## LaPtGe2Si in I4mm, on the lattice of LaNiGe2Si
PBEsol results
resistivity times mean free path, ρλ (along c): 37.84 10⁻¹⁶ Ω m²

## tetragonal Cu₂BaBP in I4mm, using the BaIr₂BP cell parameters
r2SCAN results
resistivity times mean free path, ρλ (along c): 38.36 10⁻¹⁶ Ω m²

## Ta3Cu2 in I4/mmm
PBEsol results
resistivity times mean free path, ρλ (along c): 20.68 10⁻¹⁶ Ω m²
Poisson's ratio (Hill average): 0.337
longitudinal speed of sound in a polycrystal: 4.498 km/s
transverse speed of sound in a polycrystal: 2.229 km/s
elastic Debye temperature: 300.1 K

## trigonal indium aluminum phosphide In₂AlP₃ in P3̄m1, -2% biaxial strain parallel to (0001)
r2SCAN results
resistivity times mean free path, ρλ (along c): 14.48 10⁻¹⁶ Ω m²
energy relative to the unstrained cell: 7.866 meV/atom
mean in-plane stress, positive in tension: -3.381 GPa

## tetragonal ordered Ti₂Ge₀.₅Si₀.₅ in I422
r2SCAN results
resistivity times mean free path, ρλ (along c): 12.07 10⁻¹⁶ Ω m²

## trigonal lanthanum zirconium nitride La₂ZrN₃ in P3̄m1
r2SCAN results
resistivity times mean free path, ρλ (along c): 17.63 10⁻¹⁶ Ω m²

## tetragonal SrSc₂In₃ intermetallic in P4/mmm
r2SCAN results
resistivity times mean free path, ρλ (along c): 43.05 10⁻¹⁶ Ω m²

## tetragonal MgSc₂Pd₃ intermetallic in P4/mmm
r2SCAN results
resistivity times mean free path, ρλ (along c): 7.892 10⁻¹⁶ Ω m²

## tetragonal La₂NiPd intermetallic in P4/mmm
PBEsol results
resistivity times mean free path, ρλ (along c): 10.62 10⁻¹⁶ Ω m²

## rhombohedral Ag₂Zn₃Al intermetallic in R3̄m
PBEsol results
resistivity times mean free path, ρλ (along c): 8.509 10⁻¹⁶ Ω m²

## La2CuO2 in I4/mmm, on the lattice of La2ZnO2
r2SCAN results
resistivity times mean free path, ρλ (along c): 1034 10⁻¹⁶ Ω m²

## VTa4 in R-3m
r2SCAN results
resistivity times mean free path, ρλ (along c): 5.214 10⁻¹⁶ Ω m²

## tetragonal Sc₂ZrGa intermetallic in P4/mmm
r2SCAN results
resistivity times mean free path, ρλ (along c): 24.93 10⁻¹⁶ Ω m²

## LaZnAl in P4/nmm
r2SCAN results
resistivity times mean free path, ρλ (along c): 40.21 10⁻¹⁶ Ω m²

## tetragonal copper titanium germanide CuTiGe in I4/mmm
r2SCAN results
resistivity times mean free path, ρλ (along c): 22.41 10⁻¹⁶ Ω m²

## hexagonal zirconium nickel phosphide ZrNiP in P6₃/mmc
PBEsol results
resistivity times mean free path, ρλ (along c): 9.448 10⁻¹⁶ Ω m²